Calculated properties

With HSE06, we obtain for BaHSI (No. 186) a computed bandgap of 4.95 eV.
Calculations on In4Cu3 (No. 12) with PBEsol yield a volume of 19.2 A^3/atom.
Calculations on FeKO6I (No. 149) (at 5 GPa) with HSE06 yield a lattice constant a of 4.950 angstrom, a c of 5.675 angstrom, a ρ_calc of 4.382 g/cm³ and an average nearest-neighbor distance ⟨dNN⟩ of 1.946 angstrom.
With TASK, we obtain for MgCs2GeS4 (No. 121) a direction-averaged hole mass mh (harmonic mean) of 1.071 m_e.
Calculations on Sn3CaSr2O9 (No. 6) with MACE-MPA-0 (machine-learned potential) yield a G_Hill of 75.26 GPa, a Young's modulus E in the Hill approximation of 191.3 GPa, a ν_VRH of 0.271, a longitudinal wave speed cL in a polycrystal of 6.374 km s⁻¹, a transverse sound velocity vt of the polycrystalline aggregate of 3.572 km s⁻¹ and a Debye temperature (elastic) of 498.0 K.
Calculations on NbFeBiSrO6 (No. 146) with MS2 yield a net spin moment of 0.40 μ_B/atom.
Calculations on Ta3B2 (No. 127) with LDA (VWN)+SOC yield a computed bandgap of 0.00 eV.
With MACE-MPA-0 (machine-learned potential), we obtain for LuCa2SbO6 (No. 12) a formation energy from the elements of -2.88 eV atom⁻¹.
Calculations on V3Cr3RhGa (R3) with PET-OMat-S (machine-learned potential) yield a formation energy from the elements of -0.15 eV atom⁻¹.
With WC, we obtain for Pb2Sr3Ba3SbGe3 (No. 5) (+1% biaxial strain in the (010) plane) a computed bandgap of 0.00 eV.
With HSE06, we obtain for Ca4Zr3O10 (I4/mmm) (at 6 GPa) a lattice constant a of 4.055 angstrom, a c of 27.97 angstrom, a ρ_calc of 4.288 g/cm³, an average nearest-neighbor distance ⟨dNN⟩ of 2.136 angstrom, a shortest O–X distance (X in the first shell) of 2.023 angstrom and a distance from oxygen to the furthest atom in its first coordination sphere of 2.149 angstrom.
With r²SCAN+SOC, we obtain for Ga3Zn5La2 (No. 115) a formation energy from the elements of -0.51 eV atom⁻¹.
With LDA, we obtain for AuScHg (No. 189) (remark: doubtful: it includes the strain energy of another functional's geometry) a formation energy from the elements of -0.65 eV atom⁻¹.
With optB88-vdW, we obtain for TiCo2IrSi5 (P3m1) (+1% biaxial strain in the (0001) plane) a D(E) averaged from about 0.2 eV below to about 0.2 eV above EF of 0.543 states/eV per atom, an E(ε) − E(0) of 1.919 meV per atom and an avg. in-plane stress (+ = tension) of 2.024 GPa.
Calculations on BiSbS3 (C2/m) with HSE06+D3 yield a computed minimum direct band gap of 1.678 eV.
Calculations on ZrCr4Se8 (No. 164) (+1.5% biaxial strain in the (0001) plane) with HSE06 yield a maximum local spin moment of 3.081 μ_B.
With MACE-MPA-0 (machine-learned potential), we obtain for AuNi2Pd4Co (No. 99) a G_Hill of 61.42 GPa, a Young's modulus E in the Hill approximation of 164.1 GPa, a c11 of 257.0 GPa, a c12 of 90.89 GPa, a c13 of 147.0 GPa and a c33 of 216.9 GPa.
With PET-MAD-S 1.6 (machine-learned potential), we obtain for AgCuZnSiTe4 (I-4) (remark: without LO-TO splitting) a highest phonon wavenumber at q = 0 (without LO–TO splitting) of 334 1/cm.
With revTPSS, we obtain for Ga2HgCoSr (No. 123) a formation energy from the elements of -0.27 eV atom⁻¹.
With vdW-DF, we obtain for Al7Cu6Pd (No. 10) a D(E) averaged from about 0.4 eV below to about 0.4 eV above EF of 0.235 states/eV per atom.
With PBEsol, we obtain for Ir2TaMg (No. 123) a formation energy from the elements of -0.49 eV atom⁻¹.
With r2SCAN, we obtain for SnSi2O6 (No. 21) (-2.4% biaxial strain in the (001) plane) a direction-averaged hole mass mh (harmonic mean) of 1.842 m_e, an E(ε) − E(0) of 5.922 meV per atom and an avg. in-plane stress (+ = tension) of -2.315 GPa.
With MN15, we obtain for BaAs2H8 (No. 12) a computed minimum direct band gap of 3.655 eV.
With MACE-MPA-0 (machine-learned potential), we obtain for Ni2ZrSc3 (No. 123) a volume of 18.2 A^3/atom.